GGA-PBEsol run on LiRbTeBr4Cl2 [C2], in the unit cell of CsLiTeBr4Cl2 finished: bulk modulus B = 8 GPa
GGA-PBEsol run on intermetallic ZrInAl2 [P4/mmm] finished: softest optical mode frequency at q = 0 (negative if unstable) = 126.0 cm⁻¹
r²SCAN run on Ni [Pm-3n] (remark: doubtful: the cell is unstable against strain in DFT) finished: stiffness matrix element C11 = 371.6 GPa, stiffness matrix element C12 = 114.7 GPa, stiffness matrix element C44 = -8.06 GPa
r2SCAN+D3(BJ)-ATM run on SC16 GaAs [Pa-3], +1.6% biaxial strain in the (001) plane finished: E_strain = 4.897 meV/atom, half-trace of the in-plane stress tensor (compression negative) = 2.340 GPa
PBEsol+D3(BJ) run on Cu2CdIn2Se5 (copper cadmium indium selenide) [Cm] (remark: doubtful: it includes the strain energy of another functional's geometry) finished: enthalpy of formation = -0.34 eV/atom
GGA-PBEsol run on In4NAs3 [Pmm2], ε_biax = +1.5% in the (001) plane, all other strains zero finished: N(E) within ~0.2 eV of E_F = 0.049 states/eV per atom, E_strain = 4.507 meV/atom, half-trace of the in-plane stress tensor (compression negative) = 2.017 GPa
PET-OMat-S (machine-learned potential) run on Ba3Ge2Si2 [Immm] finished: cell volume per atom = 30.1 Å3/atom
WC run on U3O8 [Cmmm], +2.25% biaxial strain in the (010) plane finished: largest on-site spin moment = 0.741 μ_B
DFT-LDA run on Mo3NbSe7Te [P3m1] (remark: doubtful: it includes the strain energy of another functional's geometry) finished: enthalpy of formation = -0.70 eV/atom
DFT-LDA run on Zr3NbAl2C2 (zirconium niobium aluminum carbide) [P3m1], in the unit cell of Zr3NbIn2C2 finished: N(E) within ~0.2 eV of E_F = 0.394 states/eV per atom
r²SCAN run on AuAlSe2 [I-42d] finished: directionally averaged hole effective mass (harmonic mean) = 0.271 m_e
MS-PBEl run on Sr2In6Ge (strontium indium germanide) [P-3m1] finished: calculated electronic band gap = 0.00 eV
r²SCAN run on intermetallic W2NiPt [Pmm2], under 2 GPa pressure finished: N(E) within ~0.2 eV of E_F = 0.646 states/eV per atom, Fermi-surface average of v_F = 3.857 10⁵ m/s
r2SCAN+rVV10 run on BaSr2Co3O6 (barium strontium cobalt oxide) [C2] finished: largest on-site spin moment = 2.447 μ_B
HSE run on intermetallic Zr5WZn2 [I4/mmm] finished: calculated electronic band gap = 0.00 eV
DFT-LDA run on Ag2ZnBr2I2 [P1] finished: cell volume per atom = 29.2 Å3/atom
GGA-PBEsol run on intermetallic Pd6NiBi [P4/mmm], ε_[001] = -2%, uniaxial finished: total magnetic moment per atom = 0.14 μB per atom
r²SCAN run on MgTa2S4 (magnesium tantalum sulfide) [Pnnm] (remark: doubtful) finished: effective mass of electrons = 0.52 m_e
GGA-PBEsol run on PbCr2O5 (lead chromium oxide) [P21/m] (remark: not the ground state) finished: cell volume per atom = 13.0 Å3/atom
r²SCAN run on intermetallic Ir3CuAl4 [P4/mmm] finished: cell volume per atom = 13.3 Å3/atom
HSE03 run on AgGaOS [P21/c] finished: strong-absorption onset (α = 10 μm⁻¹) = 3.397 eV, reflectivity at 589 nm = 18.50 %, index of refraction at 589 nm = 2.506, Im(ñ) at 589 nm = 0.088, index of refraction at 193 nm = 2.436, Im(ñ) at 193 nm = 1.515
rev-vdW-DF2 run on LuYCl2Br4 [C2], ε_biax = +1.5% in the (001) plane, all other strains zero finished: calculated electronic band gap = 3.86 eV
HSE06+D3(BJ) run on C10H6As4Se4 [Fmmm] finished: calculated E_g (direct) = 0.633 eV, directionally averaged hole effective mass (harmonic mean) = 0.575 m_e
r²SCAN run on MoO2 (molybdenum oxide) [Pa-3], +2.4% shear, axes [001] and [110] finished: N(E) within ~0.4 eV of E_F = 0.233 states/eV per atom, spin polarisation of the electronic states near the Fermi level = 96.63 %, largest on-site spin moment = 1.958 μ_B, E_strain = 2.318 meV/atom, τ_shear = 2.988 GPa
PET-OMat-S+D3(BJ) (machine-learned potential) run on UCs2O2Cl4 [C2/m], +3% (010) biaxial strain finished: E_strain = 4.095 meV/atom, half-trace of the in-plane stress tensor (compression negative) = 0.728 GPa
DFT-LDA run on Sc6N (scandium nitride) [P-31m] finished: N(E) within ~0.2 eV of E_F = 1.716 states/eV per atom
HSE06+D3(BJ) run on Ca6SO2Cl6 [P-31m] finished: effective mass of electrons = 0.76 m_e
PET-MAD-S 1.6 (machine-learned potential) run on In2TaNbO8 [P2], -2.4% biaxial strain in the (010) plane finished: cell volume per atom = 11.8 Å3/atom
rev-vdW-DF2 run on Hf3SSeTe4 [P3m1], -1.6% biaxial strain in the (0001) plane finished: cell volume per atom = 27.1 Å3/atom
revTPSS run on Ca2AgPt3 [R-3m] (remark: doubtful: it includes the strain energy of another functional's geometry) finished: enthalpy of formation = -0.67 eV/atom
r²SCAN run on intermetallic Hf2RhPd3 [P4mm] finished: N(E) within ~0.2 eV of E_F = 0.620 states/eV per atom
HISS run on MgCdCl2 (magnesium cadmium chloride) [C2/m] (remark: doubtful: it includes the strain energy of another functional's geometry) finished: relative energy vs. the R-3m polymorph = 1.45 meV/atom